crystal, symmetry, system, method, remark, result
C5H5BrClN, Pca21, at 1.5 GPa, r²SCAN, -, theoretical minimum direct band gap 3.048 eV
NiAs-type BaO, -, "(10-10) biaxial strain, ε = -1%", r2SCAN+D4, doubtful, hole effective mass m_h* harmonically averaged over directions 0.981 mₑ
MoSnS2Se2, #12, fixed HfSnS2Se2 cell, LDA, -, "near-Fermi-level density of states (DOS, window half-width ≈ 0.2 eV) 0.407 states/eV per atom"
Mg2IrO4, #10, -, optB88-vdW, -, net magnetization 0.09 μ_B/atom
Cs2AgRhCl6, Fm-3m, -, r²SCAN, -, V/N 26.4 A^3/atom
C12H30I4N2, C2/m, -, r2SCAN+D3(BJ)-ATM, -, "wavenumber of the lowest-lying optical phonon at the Brillouin zone centre (negative if imaginary) 27.26 cm-1; orientationally averaged electronic relative permittivity ε_r,∞ 3.317; n_avg (long-wavelength limit, mean over directions) 1.821"
MgIn2Se2Te2, C2, -, PBEsol, -, wavenumber of the lowest-lying optical phonon at the Brillouin zone centre (negative if imaginary) 50.52 cm-1
Ti2NiPt, Pmm2, at 2 GPa, HSE03+SOC, -, V/N 14.3 A^3/atom
ScAuHg, #123, -, r²SCAN, -, C33 145.0 GPa; C44 37.72 GPa; Poisson's ratio ν_H in the Hill approximation 0.370
ordered BeSiP1.5Sb0.5, #5, -, PBEsol, -, arithmetic mean of the Voigt and Reuss shear moduli 60.77 GPa; E_Hill 147.8 GPa; Poisson's ratio ν_H in the Hill approximation 0.216; v_L (polycrystal) 7.136 km/s; polycrystalline shear wave velocity 4.296 km/s
PbB2O4, Cccm, -, MACE-MPA-0 (machine-learned potential), -, arithmetic mean of the Voigt and Reuss shear moduli 45.89 GPa; E_Hill 120.0 GPa; Poisson's ratio ν_H in the Hill approximation 0.307; v_L (polycrystal) 5.218 km/s; polycrystalline shear wave velocity 2.753 km/s; Debye characteristic temperature from elastic data 406.3 K
ordered Mg0.2Zn0.8O, #71, -, PBEsol, -, arithmetic mean of the Voigt and Reuss shear moduli 77.15 GPa; E_Hill 202.7 GPa; Poisson's ratio ν_H in the Hill approximation 0.314; v_L (polycrystal) 6.730 km/s; polycrystalline shear wave velocity 3.506 km/s